Compound; Symmetry; System; experimental value; Method; Result
hexagonal Al4SeS3; P63/mmc, hexagonal; -; -; DD-RSH-CAM with spin-orbit coupling; computed DD-RSH-CAM minimum direct gap minus fundamental gap 0.00 eV
orthorhombic LiV3Cu3; Cmmm, orthorhombic; -; -; r²SCAN; formation energy from the elements 0.03 eV/atom
triclinic Y2Si2O7 (yttrium pyrosilicate); P-1, triclinic; -; -; r2SCAN+rVV10; formation energy from the elements -3.55 eV/atom
monoclinic Zn2Fe3RhO8; Cm, monoclinic; -; -; r2SCAN+U; "crystallographic density D_x 5.84 g cm⁻³; energy relative to the most stable decomposition products 25 meV per atom"
orthorhombic TaFeCo; Imma, orthorhombic; H in an interstitial position; -; r²SCAN; "binding energy for single-H insertion -0.10 eV; ΔV on adding one H atom 5.3 Å³; change in total magnetization of the cell upon insertion of one H atom 5.14 μ_B; decrease in total magnetic moment on adding one H atom -5.14 μ_B"
orthorhombic TaWCoNiB2; Pmn21, orthorhombic; (011) surface plane, nonmagnetic calculation; -; r²SCAN; surface energy 3.79 J m⁻²
monoclinic Ca9Sc2O12; C2/m, monoclinic; (10-1) surface plane; -; r²SCAN; surface energy 0.84 J m⁻²
cubic Mg3Al; Pm-3m, cubic; -; -; r²SCAN; "crystallographic density D_x 2.01 g cm⁻³; energy relative to the most stable decomposition products 24 meV per atom; cohesion energy 2.17 eV/atom; density of states at the Fermi level 0.37 per eV per atom"
Ti4Co7Ge; P-3m1; (0001) surface; -; r²SCAN; surface energy 2.11 J m⁻²
BaMgSbF; P4/nmm; (103) surface; -; r²SCAN; surface energy 0.58 J m⁻²
KTi2W5Bi; P4/nmm; -; -; r2SCAN+rVV10; compression modulus 63 GPa
B5CN4; Pmma; (102) surface; -; r²SCAN; surface energy 3.18 J m⁻²
BaLaCuTe3; Cmcm; -; -; HSE; computed smallest direct band-gap energy E_g,dir 1.66 eV
Mo5N3; P63/mmc; (0001) surface; -; r²SCAN; surface energy 2.39 J m⁻²
GaAl3Sb4; R3m; -; -; r2SCAN+rVV10; volume 29.0 Å3/atom
hexagonal Mg3BN3 (magnesium boron nitride); P63/mmc, hexagonal; -; density 2.39 g/cm³ (hexagonal, Mg3BN3(I), low-pressure phase); r²SCAN; "crystallographic density D_x 2.42 g cm⁻³; energy relative to the most stable decomposition products 12 meV per atom; cohesion energy 4.71 eV/atom"
monoclinic Bi4Te5S; Cm, monoclinic; -; -; r2SCAN+rVV10; magnetic moment 0.00 Bohr magnetons per atom
orthorhombic Bi2WO6 (bismuth tungstate); P212121, orthorhombic; (010) surface plane; -; r²SCAN; surface energy 0.45 J m⁻²
tetragonal Be4CdPo4Te; I-4, tetragonal; -; -; r²SCAN; "crystallographic density D_x 6.87 g cm⁻³; energy relative to the most stable decomposition products 30 meV per atom; cohesion energy 2.94 eV/atom"
Ga7BN8; Cm; neutral N vacancy; -; r²SCAN; net moment change per monovacancy (ΔM_vac) 1 μ_B
tetragonal Zr3Pt2CuIn2Sb; I-4m2, tetragonal; -; -; r²SCAN; magnetic moment 0.00 Bohr magnetons per atom
tetragonal KLiO; P4/nmm, tetragonal; -; -; HSE; formation energy from the elements -1.40 eV/atom
tetragonal MgGeSb2; I-42d, tetragonal; -; -; derived from HSE06, and from the study of doping limits (r2SCAN+rVV10, against HSE06's band edges); energy span from the hole-doping limit to the electron-doping limit 0.96 eV
cubic Y4Hg3F18; I-43m, cubic; -; -; r²SCAN; "weighted surface energy γ̄ (Wulff shape) 0.60 J m⁻²; Wulff area fraction of the main facet family 64 %; flatness of the crystal's equilibrium form 1; elongation of the Wulff shape 1; sphericity (Wulff construction) 0.93; E_form (5 nm NP) -3.340 eV/atom"